PbCdK2O4 (space group P2/m, #10), neutral H interstitial, supercell of 32 atoms by HSE06 (remark: doubtful) -> calculated largest spacing between adjacent energy levels near the Fermi level 1.661 eV
CaF2 (space group Fm-3m), W substituting for Ca, 1 in 8 by r2SCAN -> net spin magnetization integrated over the cell 4 Bohr magnetons
Pd4Ti (space group I4/m, #87) by PBEsol -> calculated E_gap 0.00 eV
(111)-oriented Al2Sc6O surface (space group Fm-3m, #225), slab thickness = 20.2 Å by r2SCAN+rVV10 -> specific surface energy 1.57 J/m²
Pd8Rh (space group I4/mmm, #139) by PBEsol -> density of states within about 0.4 eV of the Fermi energy 1.754 states/eV per atom
Cr2NiCN (space group Cmc21) by PBEsol -> Ni–neighbour distance averaged over the 4 closest atoms 2.054 Å
HgSe (mercury selenide) (space group Cmc21, #36) by PBEsol -> calculated E_gap 0.00 eV [experimental value: HgSe (F-43m): band gap 0.0 eV (zero-gap material)]
TiHfGe (space group I4/mmm, #139) by PBEsol (remark: without LO-TO splitting) -> highest phonon wavenumber at q = 0 (without LO–TO splitting) 322 1/cm
Lu2SbPO8 (space group P-42m, #111) by WC (remark: doubtful) -> mh* (harmonic average over directions) 3.083 m_0
SnGe2SiSeS7 (space group P1, #1) by r2SCAN -> electron band mass 1.04 m_0
(010)-oriented ScLuY2O6 surface (space group P21/c, #14), slab thickness = 10.9 Å by PBEsol -> ionization potential 5.47 eV
RuCaSr2O6 (space group Fm-3m, #225) by LDA (remark: not the ground state) -> density of states within about 0.4 eV of the Fermi energy 0.535 states/eV per atom, maximum site-projected spin moment 0.000 Bohr magnetons
SnZrS4 (space group C2/m, #12), nanosheet, 2L by rVV10 -> energy of cleavage 0.38 J/m²
Zr3TiNb2N6 (space group P1), neutral Zr vacancy (site 3 of 3), 24-atom cell by PBEsol -> density of states within about 0.4 eV of the Fermi energy 0.309 states/eV per atom
La3ZnIn2 (space group P4/mmm), (110) surface, 10.6 Å film by HSE06 -> work function 2.98 eV
Mg2SSe (space group I-42d), (110) surface, 8.2 Å film by PBEsol+D3(BJ) -> CBM depth below vacuum 3.35 eV
AlGa4ScN6 (space group P3m1, #156), neutral Sc antisite on the Ga site (site 1 of 4), supercell of 36 atoms by HSE06 -> average outward displacement of the defect's nearest neighbors 0.110 Å, maximum change in position of a host atom 0.122 Å
Sc6C2Bi3 (space group I4/mmm, #139) by r2SCAN+SOC (remark: doubtful: it includes the strain energy of another functional's geometry) -> enthalpy of formation -0.79 eV per atom
Ba2PbF6 (space group Immm), (001) surface, 6.4 Å film by HSE06 -> ionization potential 6.18 eV
(010)-oriented Pb3SeTe2 surface (space group Pmmn, #59), slab thickness = 12.7 Å by r2SCAN -> specific surface energy 0.17 J/m²
LiSrP (space group P63/mmc), (11-20) surface, 8.7 Å film by AM05 -> CBM depth below vacuum 1.67 eV
Au2Ca2Ba (space group Cmc21, #36), neutral missing Au atom (7-fold site), supercell of 30 atoms by BEEF-vdW -> density of states within about 0.4 eV of the Fermi energy 0.752 states/eV per atom
Ag2AuPt (space group C2/m, #12) by PBEsol -> average volume per atom 16.2 Å^3/atom
Hf3NiGe2 (space group Pnma) by MACE-MPA-0 (machine-learned potential) -> Voigt–Reuss–Hill shear modulus 64.52 GPa, Young's modulus E in the Hill approximation 165.5 GPa, Poisson's ratio from the Hill-averaged bulk and shear moduli 0.282, polycrystalline P-wave velocity 4.292 km s⁻¹, transverse wave speed cT in a polycrystalline solid 2.364 km s⁻¹, Debye temperature from elastic constants 300.9 K
SnS2 (tin disulfide) (space group I-42d, #122), (110)-oriented surface, slab thickness = 6.1 Å by r2SCAN -> ionization potential 6.77 eV [experimental value: SnS2 (P-3m1): ionisation energy 6.44 eV (single crystal, 300 K, slight surface contamination, possible band bending, XPS)]
HfTi3C3N (space group R3m), Zr substituting for Hf, 1 in 4 by PET-OMat-S (machine-learned potential) -> substitution energy E_sub 0.27 eV
ordered Sn0.5Ge0.5O2 (space group C2/m, #12), neutral missing Ge atom, supercell of 36 atoms by PBEsol -> net spin magnetization integrated over the cell 4 Bohr magnetons, maximum site-projected spin moment 0.574 Bohr magnetons
(010)-oriented ordered Cs0.5K0.5C surface (space group Pnma, #62), slab thickness = 8.8 Å by HISS -> ionization potential 4.52 eV
(010)-oriented NbAgCs2S4 surface (space group Fddd, #70), slab thickness = 14.1 Å by HISS+SOC -> calculated Eg^dir 3.130 eV
VHf2NaF11 (space group C2/m, #12), Cl dopant on a F site (site 1 of 5), sublattice concentration 1/22 by r2SCAN+D3(BJ) -> net spin magnetization integrated over the cell 6 Bohr magnetons, maximum site-projected spin moment 2.423 Bohr magnetons
FeCo2Ni (space group P4mm) by BEEF-vdW -> magnetic moment per atom 1.60 Bohr magnetons per atom
(100)-oriented ZrHf2N surface (space group Cmmm, #65), slab thickness = 7.2 Å by r2SCAN -> work function 4.00 eV